| crystal | system | method | remark | result |
|---|---|---|---|---|
| amorphous InGaZnO_x (In/Ga/Zn molar ratio 2/1/2) | Zn atom (bonded to 4 O; 3.85 Å from the defect) at an O vacancy with one H 3.5 Å away (charge -1; as H on metal; the missing O was bonded to 1 In, 1 Ga and 1 Zn; the metals nearest to the vacant site are Zn at 1.7 Å, In at 1.9 Å, In at 2.4 Å, Zn at 3.3 Å and In at 3.4 Å) | r2SCAN | not checked against measurements; a learned potential made the glass; it may ionize in a larger cell; metals trap two of the electrons, and in HSE06 such forms are almost never as stable as charge +1; without the cell's charged background, about 0.2 eV higher per unit of positive charge; with the core hole its sign may differ | initial-state Zn 1s binding-energy shift (relative to its element's mean in the defect-free film) 0.09 eV; initial-state Zn 1s binding-energy shift (relative to the same atom without the defect) -0.12 eV |
| BSG (Si<sub>30</sub>B<sub>8</sub>O<sub>72</sub>, B:Si = 4:15) | one N2 molecule, at one cell's bottleneck, in a ring of 8 Si, 2 B and 10 O atoms, centred 1.86 Å from the nearest atom of the undisturbed glass, closest contact N to O 2.54 Å, at the transition state | r²SCAN+rVV10 | the glass is a bond-switching model | harmonic wavenumber of the guest with the glass held still (highest mode) 2490 cm-1; harmonic wavenumber of the guest with the glass held still (2nd highest mode) 310 cm-1; harmonic wavenumber of the guest with the glass held still (3rd highest mode) 250 cm-1; harmonic wavenumber of the guest with the glass held still (4th highest mode) 160 cm-1; harmonic wavenumber of the guest with the glass held still (5th highest mode) 90 cm-1 |
| hexagonal boron nitride | nearest-neighbor O<sub>N</sub>–C<sub>N</sub> pair, at the measured lattice, charge +1, spin 1/2, about Cs symmetry, nucleus: B with 2 N at 1.43 to 1.44 Å and 1 C at 1.51 Å, 1.51 Å from the atom with the most spin | PBEsol on HSE06 geometries | - | isotropic ¹¹B hyperfine coupling a -14.5 MHz; axial ¹¹B hyperfine coupling b (A∥ = a + 2b) -1.58 MHz; quadrupole coupling eQVzz/h of ¹¹B 3.85 MHz; net spin on the atom (in its Voronoi cell) 0.026 electrons |
| amorphous InGaZnO_x (In/Ga/Zn molar ratio 5/1/6) | Zn atom (with a share of the trapped electrons; neighbours O at 1.87, 2.04 and 2.10 Å; nearest metal In at 2.52 Å; 3.88 Å from the defect) at interstitial H (charge -1; as a hydroxyl; nearest metals Zn at 2.3 Å, Zn at 2.6 Å, In at 2.7 Å, In at 2.9 Å and In at 2.9 Å) | LAK ΔSCF on r²SCAN geometries | not checked against measurements; a learned potential made the glass; it may ionize in a larger cell; metals trap two of the electrons, and in HSE06 such forms are almost never as stable as charge +1; includes a lasting rearrangement of the glass; without the cell's charged background, about 0.2 eV higher per unit of positive charge | core-level Zn 2p binding-energy shift (relative to its element's mean in the defect-free film) -0.11 eV |
| a-InZnO (In:Zn = 1:1) | Zn atom (bonded to 6 O; 3.81 Å from the defect) at an O vacancy (charge 0; the missing O was bonded to 1 In and 3 Zn; nearest metals In at 1.9 Å, Zn at 2.0 Å, Zn at 2.3 Å, Zn at 2.4 Å and In at 2.9 Å) | HSE06 on r²SCAN geometries | such values missed their lab check; a learned potential made the glass; it may ionize in a larger cell | quadrupole coupling C_Q of ⁶⁷Zn 8.4 MHz |
| a-SiO<sub>2</sub> with 2.1 OSi(CH3)3 and 2.1 OH per nm² | recoil ejection of Si(OH)2 from the surface, 17.43 eV kick of the Si(OH)<sub>2</sub> group as a whole away from the surface along its normal, attached through 2 Si-O bonds, Si 4.83 Å below the topmost atom, 1.45 nm² cell at 0 K, one trajectory, fragment = kicked atoms with any co-departing ligands, minus dropped ones | r²SCAN molecular dynamics | may be off, as the trajectory didn't conserve energy well; a learned potential made the glass | force pulling the departing fragment back (at 7.37 fs) 6.29 eV/Å; force pulling the departing fragment back (at 14.98 fs) 7.95 eV/Å; force pulling the departing fragment back (at 24.79 fs) 7.89 eV/Å; force pulling the departing fragment back (at 35.83 fs) 1.88 eV/Å; force pulling the departing fragment back (at 49.29 fs) 3.70 eV/Å; force pulling the departing fragment back (at 65.87 fs) 1.52 eV/Å |
| a single Co adatom on Al(111) under 3% of biaxial tension | - | RPBE | not checked against measurements; the adatom is metastable, as it's lower once it enters or rearranges the surface; it's partly embedded in the top layer | hopping diffusion barrier in the easiest direction 0.499 eV; barrier for exchange with a surface atom 0.000 eV |
| bare C54-TiSi2(001) | Si atom (in C3H9Si; bonded to 3 C, and to Si of the surface) of reacted SiMe3F (split into C3H9Si (on Si and Ti) and F (on Ti)), coverage 0.64 per nm² | r²SCAN on r²SCAN+rVV10 geometries | the thin slab distorts; the surface is metastable, as it has a lower form; other products may be lower | Bader charge of Si (ground state) 2.00 e; Bader charge of Si (with the core hole, counting its charge) 0.98 e; adsorbate's gain of Bader electrons with the core hole (which overstates the charge transfer) 0.93 |
| C_O + H near the interface of amorphous Al<sub>2</sub>O<sub>3</sub> on amorphous InGaZn<sub>4</sub>O<sub>7</sub> | a-InGaZn<sub>4</sub>O<sub>7</sub> side of interface 1, d = 6.6 Å | HSE06 | one site in one model; a metastable level; the glass itself may hold the carrier; the passivant doesn't stay bonded at the defect; includes a wider rearrangement of the stack; this method missed its lab check | transition level above valence band of amorphous InGaZn4O7 (+2/+1) 2.21 eV; transition level above valence band of amorphous InGaZn4O7 (0/-1) 1.60 eV |
| free-standing Hf<sub>0.5</sub>Zr<sub>0.5</sub>O<sub>2</sub> slab (parent phase: monoclinic P21/c, orientation: (011), cation layers: 8) | alternately stacked Hf and Zr planes, 2 Cl replacing one O at a coverage of 1 substitution(s) per 38 Å² cell on each face | one-shot HSE06 on r²SCAN+rVV10 orbitals and geometries | this method missed its lab check; the k-mesh can miss a band edge | ionisation energy (from the bulk band edge, face with the higher vacuum level) 9.50 eV; ionisation energy (from the bulk band edge, face with the lower vacuum level) 9.46 eV |
| bare MgO(100) | band of the symmetric C-H stretch of CH3 bonded to Si (2 modes per cell) at the reacting site after the step SiMe3(NMe2) → SiMe3* + NMe2*, slab model with a cell area of 1.4 nm² | rev-vdW-DF2 | such values missed their lab check in r2SCAN+rVV10; the product may have lower forms | harmonic wavenumber (intensity-weighted mean) 2927 cm-1 |
| a-GaZnO (Ga:Zn = 5:1) | Ga atom (bonded to 5 O at 1.79 to 2.08 Å), no defects, quench #4 | r²SCAN with semicore states | such values missed their lab check; a learned potential made the glass | quadrupole coupling C_Q of ⁷¹Ga -13.5 MHz |